Task: estimate the the study of doping limits (r2SCAN, against HSE06's band edges) result for LiAgZnGeO4 (space group Pc).
Answer: lowest Fermi level attainable by p-type doping, referenced to the VBM 0.92 eV, n-type doping limit below the CBM 0.76 eV and lower of the two doping limits, each measured into the gap from its band edge 0.76 eV

Task: estimate the DFT-r2SCAN result for hexagonal Zr₂Mo₃C₅ (space group P6₃/mmc, No. 194).
Answer: magnetic moment per atom 0.00 μB/atom

Task: estimate the DFT-r2SCAN result for monoclinic Ba₂Ti₃O₈ (space group C2/m, No. 12).
Answer: ρ_calc 4.83 g/cm^3, E_hull (compound itself excluded from the hull) 77 meV/atom and cohesive energy per atom 6.45 eV/atom
Measurements on Ba2Ti3O8 (phase not stated) find a density of 5.91 g/cm³.

Task: estimate the r2SCAN+rVV10 result for CaTe2O2F10 (space group P-1).
Answer: incompressibility 17 GPa

Q: What does DFT-r2SCAN give for the (213̄0) surface plane of hexagonal PtGa (space group P6₃/mmc, No. 194)?
A: The work function φ is 4.51 eV.

Q: What does r2SCAN+rVV10, against HSE06's band edges give for a magnesium atom occupying an indium lattice site (Mg_{In}) in orthorhombic InOBr (space group Pmmn, No. 59)?
A: The acceptor energy level E_A measured from the top of the valence band is 1.31 eV and the depth of the defect's deepest level from the nearer band edge is 1.31 eV.

Q: What does r2SCAN+rVV10 give for rhombohedral MgIn₂Se₂S₂ (space group R3̄m, No. 166)?
A: The formation energy per atom is -0.99 eV/atom.

Task: estimate the DFT-r2SCAN result for the (130) surface of Zr4ON3 (space group Cmmm).
Answer: surface energy per unit area 1.91 J/m2

Task: estimate the DFT-r2SCAN result for the (011̄2) surface plane of delafossite CuScO₂ (space group R3̄m, No. 166).
Answer: surface energy per unit area 0.86 J/m2

Task: estimate the DFT-r2SCAN result for orthorhombic Cs₂Ga₂O(BO₃)₂ (space group C222₁, No. 20).
Answer: magnetic moment per atom 0.00 μB/atom

Q: What does PBE0 give for monoclinic LiTl₁₁Pa₄F₃₂ (space group Pm, No. 6)?
A: The computed band gap E_g is 5.36 eV.

Task: estimate the DFT-r2SCAN result for the (130) surface plane of orthorhombic Sc₂ZrO₄ (space group Cmcm, No. 63).
Answer: surface energy per unit area 1.22 J/m2

Task: estimate the DFT-r2SCAN result for the (105) surface of RuPtGa3 (space group I4mm).
Answer: surface energy per unit area 1.31 J/m2

Task: estimate the r2SCAN+rVV10 result for the (111̄) surface plane of triclinic AgBi₁₅O₈F₃₂ (space group P1, No. 1) (remark: may be polar).
Answer: surface energy per unit area 0.50 J/m2

Task: estimate the DFT-r2SCAN result for K2NiF4-type Sr₂FeO₄.
Answer: incompressibility 125 GPa

Task: estimate the DFT-r2SCAN result for the (301) surface plane of orthorhombic CuSbTe (space group Pnma, No. 62).
Answer: work function φ 4.67 eV